Computed values

With HSE06, we obtain for Si on Ga's site next to a vacancy of Ga in wurtzite GaN (P63mc) (charge +1, spin 3/2, about C1 symmetry, nucleus: Ga with 4 N at 1.92 to 1.98 Å, 5.16 Å from the atom with the most spin) (remark: a state with opposed spins is lower; the ground state is unsure) an e²qQ/h for ⁶⁹Ga of -11.1 MHz, an asymmetry parameter of the electric-field-gradient (EFG) tensor of 0.38, a site spin magnetisation (Voronoi-cell integration) of -0.005 electrons, a local s-channel spin population (PAW-sphere projection) of -0.006 electrons, a Np↑ − Np↓ in the atom's PAW sphere of -0.011 electrons and an atomic d spin population ρd (PAW sphere) of 0.009 electrons.